When substitutional Ag on the Si site in wurtzstannite Cu₂ZnSiSe₄ (site fraction 1/4) is calculated with r²SCAN+rVV10+SOC (remark: doubtful: it includes the strain energy of another functional's geometry), the substitutional energy is 2.13 eV.
We ran HSE06 on Bi substituting for Ta in Ta2VO6 (P42/mnm) (1 in 8) (remark: not the ground state) and found that its substitutional energy is 5.77 eV.
When substitutional C on the N site (next to 2 Hf and 4 Sc) in rhombohedral Sc₅Hf₃N₈ (R3̄m) (site fraction 1/16) is calculated with r²SCAN, the substitutional energy is 2.17 eV.
When substitutional Sn on the Bi site in trigonal Pt₂BiTe₃ (P3̄m1) (site fraction 1/6) is calculated with GGA-PBEsol, the substitutional energy is -0.21 eV.
When substitutional Pt on the Co site in trigonal CoAl₁₁ (P3̄m1) (site fraction 1/4) is calculated with HSE06 (remark: doubtful), the substitutional energy is -1.74 eV.
We ran MACE-MPA-0 (machine-learned potential) on substitutional vanadium on the Pt site in B20 PtAl (site fraction 1/16) and found that its substitutional energy is 1.97 eV.
We ran GGA-PBEsol on substitutional Ag on the Si site (site 2 of 3) in monoclinic SiO₂ (C2/m) (site fraction 1/12) and found that its substitutional energy is 11.99 eV.
When substitutional Zn on the Nb site in cubic BaNbO₃ (site fraction 1/8) is calculated with PET-OMat-S (machine-learned potential), the substitutional energy is 1.63 eV.
When Si substituting for As (site 3 of 5) in In6Ga2As5Sb3 (Pm) (1 in 10) is calculated with MACE-MPA-0 (machine-learned potential), the substitutional energy is 1.09 eV.
We ran HSE06 on substitutional Ir on the Pt site (6-fold site) in trigonal LaPt₄Ni (P3̄1m) (site fraction 1/24) and found that its substitutional energy is 1.04 eV.
When Ni substituting for Co (site 2 of 3) in LuCo3 (C2/m) (1 in 27) is calculated with GGA-PBEsol, the substitutional energy is -0.20 eV.
We ran GGA-PBEsol on Mo substituting for V in VNi2Si3 (P-4m2) (1 in 4) and found that its substitutional energy is 0.91 eV.